Compound, Symmetry, Functional, Remark, Minimum optical phonon frequency ω_min at the Γ point (imaginary modes negative) [cm⁻¹]
BeNaKGeBr6, R3, PET-MAD-S 1.6+D3(BJ) (machine-learned potential), -, 29.74
Y5LaSb6, C2/m, PET-OMat-S (machine-learned potential), -, 64.98
Al2SbAs, R-3m, PET-OMat-S (machine-learned potential), -, 39.60
Sn8Ni7Cu, P-3m1, SevenNet-0 (machine-learned potential), -, 42.66
ZnSn2Pb3S6, C2/m, DFT-r2SCAN, -, -102.2
GaNbTiHf, P4mm, DFT-HSE06, -, 126.7
Mn2BeMgTe4, R3m, DFT-PBEsol, not the ground state, 25.33
Hg2Mg2S3Se, Cmm2, GAM, -, 26.64
Au2RuFeO8, I-4, SevenNet-0 (machine-learned potential), doubtful: it relaxed to a cell whose proportions differ from the given one's by over 8%, 48.44
Sn2InAu12, I4/m, PET-OMAD-S (machine-learned potential), -, 39.35
SnInCu6, P-6m2, DFT-HSE06, -, 82.35
CuZrF6 (copper(II) hexafluorozirconate), I4/m, rev-vdW-DF2, -, -38.70